DFT results

crystal, space group, system, functional, result
Ti2NAs, P63/mmc, on the lattice of Ti2NP, r²SCAN, density of states within about 0.2 eV of the Fermi level 0.290 states/eV per atom
Be2Pb2BiSb3, C2, -, SCAN, density of states within about 0.2 eV of the Fermi level 0.141 states/eV per atom
CaAg3Ga2, Cmmm, +2% biaxial strain in the (001) plane, HSE, "density of states within about 0.2 eV of the Fermi level 0.289 states/eV per atom; mean in-plane stress, positive in tension 2.358 GPa"
SnPbGe2Te6, P312, "+1% biaxial strain in the (0001) plane, other dimensions held", DFT-LDA, "density of states within about 0.2 eV of the Fermi level 0.394 states/eV per atom; energy relative to the unstrained cell 1.669 meV/atom; mean in-plane stress, positive in tension 0.814 GPa"
ScV2B6, P6/mmm, -, LAK, density of states within about 0.2 eV of the Fermi level 0.301 states/eV per atom
TaRuCu2, "I4/mmm, No. 139", -, GGA-PBEsol, density of states within about 0.2 eV of the Fermi level 0.394 states/eV per atom; mean Fermi velocity 4.434 10⁵ m/s; shear modulus (Hill average) 76.97 GPa; Young's modulus (Hill average) 207.5 GPa; elastic constant C11 309.3 GPa; elastic constant C12 242.2 GPa
HfSnSe2Te2, P-3m1, -, DFT-LDA, density of states within about 0.2 eV of the Fermi level 0.203 states/eV per atom
CoAl, P4/mmm, -, MS0, density of states within about 0.2 eV of the Fermi level 0.360 states/eV per atom; mean Fermi velocity 2.609 10⁵ m/s
Ba2LiCu, "P4/mmm, No. 123", -, DFT-LDA, density of states within about 0.2 eV of the Fermi level 0.934 states/eV per atom
Hf3TaCN3, "Pmmm, No. 47", -, DFT-LDA, density of states within about 0.2 eV of the Fermi level 0.292 states/eV per atom
LuPtGe3, I4mm, -, MS2, density of states within about 0.2 eV of the Fermi level 0.303 states/eV per atom
ZrPt6Al, P4/mmm, -, WC, density of states within about 0.2 eV of the Fermi level 0.511 states/eV per atom
HfTiMoNi, "F-43m, No. 216", -, GGA-PBEsol, density of states within about 0.2 eV of the Fermi level 0.520 states/eV per atom; mean Fermi velocity 3.435 10⁵ m/s; shear modulus (Hill average) 77.77 GPa; Young's modulus (Hill average) 203.3 GPa; elastic constant C11 288.4 GPa; elastic constant C12 119.0 GPa
LaAuCdGe2, I-4m2, -, HSE12, density of states within about 0.2 eV of the Fermi level 0.365 states/eV per atom
La2AsSe, "P4/mmm, No. 123", -, GGA-PBEsol, density of states within about 0.2 eV of the Fermi level 0.398 states/eV per atom; mean Fermi velocity 6.444 10⁵ m/s; shear modulus (Hill average) 41.48 GPa; Young's modulus (Hill average) 105.2 GPa; elastic constant C11 127.1 GPa; elastic constant C12 77.67 GPa
Li7P, "Fm-3m, No. 225", -, rev-vdW-DF2, density of states within about 0.2 eV of the Fermi level 0.381 states/eV per atom
NiV, Pm-3m, -, GGA-PBEsol, density of states within about 0.2 eV of the Fermi level 1.690 states/eV per atom; mean Fermi velocity 2.637 10⁵ m/s; spin polarisation near the Fermi level 6.22 %; largest spin moment on one atom 0.731 μB
Nb4TiN5, "Amm2, No. 38", -, HISS, density of states within about 0.2 eV of the Fermi level 0.329 states/eV per atom
diniobium carbide (Nb2C), "P-3m1, No. 164", uniaxial [0001] strain of -2.4%, WC, density of states within about 0.2 eV of the Fermi level 0.521 states/eV per atom; mean Fermi velocity 3.110 10⁵ m/s
Sn7C, "Pmm2, No. 25", -, DFT-LDA, density of states within about 0.2 eV of the Fermi level 0.211 states/eV per atom
V2CGe, P63/mmc, +2.25% shear strain between [1-100] and [11-20], GGA-PBEsol, density of states within about 0.2 eV of the Fermi level 0.652 states/eV per atom; energy relative to the unstrained cell 1.820 meV/atom; shear stress 2.195 GPa
Ta2V3C2N3, "P3m1, No. 156", -, r²SCAN, density of states within about 0.2 eV of the Fermi level 0.545 states/eV per atom
Sc6TaVO2, Fm-3m, -, GGA-PBEsol, density of states within about 0.2 eV of the Fermi level 0.997 states/eV per atom; spin polarisation near the Fermi level -38.48 %; shear modulus (Hill average) 51.23 GPa; Young's modulus (Hill average) 132.7 GPa; elastic constant C11 148.1 GPa; elastic constant C12 88.14 GPa
PdAuAgIn, "I-4m2, No. 119", (100)-plane biaxial strain: -3.6%, optB86b-vdW, density of states within about 0.2 eV of the Fermi level 0.354 states/eV per atom; mean Fermi velocity 10.13 10⁵ m/s